First-principles data

Q: What does PBEsol give for InGa₃P₂As₂ in P3m1, trigonal?
A: The formation energy is -0.29 eV/atom.

Task: estimate the HSE06 result for MgHgGe₂As₄ in I4̄, tetragonal.
Answer: formation energy -0.20 eV/atom

Task: estimate the rMS-RPBEl result for PdPt₂SbTe in P2₁/m, monoclinic.
Answer: formation energy -0.32 eV/atom

Task: estimate the PBEsol result for LiLuF4 in I41/a (started as I41/a).
Answer: formation energy -3.72 eV/atom

Task: estimate the PBEsol result for Ta₂CoAl₄ in Cm, monoclinic.
Answer: formation energy -0.20 eV/atom

Q: What does r²SCAN give for TaIr₂ in Fd3̄m, cubic?
A: The formation energy is -0.24 eV/atom.

Task: estimate the rVV10 result for C₆H₆In₂F₂O₄ in P1̄, triclinic.
Answer: formation energy -0.73 eV/atom

Task: estimate the RPA@r²SCAN result for Ta₂SiSeTe in P3m1, trigonal.
Answer: formation energy -0.44 eV/atom

Q: What does HSE06 give for TaIr₂Co in Amm2, orthorhombic?
A: The formation energy is -0.47 eV/atom.

Q: What does PBEsol give for SnLaCuAsP in Cm, monoclinic?
A: The formation energy is -0.49 eV/atom.

Q: What does PET-OMat-S (machine-learned potential) give for Mo₂P₃ in C2/m, monoclinic?
A: The formation energy is -0.51 eV/atom.

Q: What does LDA give for Cu2CoI4 in Fmm2 (remark: doubtful: it includes the strain energy of another functional's geometry)?
A: The formation energy is -0.29 eV/atom.

Q: What does PBEsol give for Ru₂PtAl₃ in P4/mmm, tetragonal?
A: The formation energy is -0.80 eV/atom.

Task: estimate the PBEsol result for LaLuPBi in R3m.
Answer: formation energy -1.20 eV/atom

Q: What does HSE06 give for BaZrP₂ in P4/nmm, tetragonal (remark: doubtful: it includes the strain energy of another functional's geometry)?
A: The formation energy is -1.27 eV/atom.

Q: What does PBEsol give for Au4Ga3Pb3 in P3m1?
A: The formation energy is -0.11 eV/atom.

Q: What does vdW-DF2 give for YRh₂GeP in I4mm, tetragonal (remark: doubtful: it includes the strain energy of another functional's geometry)?
A: The formation energy is -0.69 eV/atom.

Q: What does r²SCAN give for SrPtPb in P-6m2?
A: The formation energy is -0.72 eV/atom.

Task: estimate the LDA result for Y₂TeS in R3m, rhombohedral.
Answer: formation energy -1.92 eV/atom

Task: estimate the BEEF-vdW result for NbMo₃ in Immm, orthorhombic (remark: doubtful: it includes the strain energy of another functional's geometry).
Answer: formation energy -0.08 eV/atom

Q: What does HSE06 give for AgAlSiSe₄ in I4̄, tetragonal?
A: The formation energy is -0.65 eV/atom.

Task: estimate the PBEsol result for Mn₂FeNi₉ in P3̄m1, trigonal.
Answer: formation energy -0.09 eV/atom

Task: estimate the PBEsol result for TaNbNi₃ in P4mm, tetragonal.
Answer: formation energy -0.26 eV/atom

Task: estimate the rMS-RPBEl result for Fe₃MnSi₄ in R3, rhombohedral (remark: doubtful: it includes the strain energy of another functional's geometry).
Answer: formation energy -0.42 eV/atom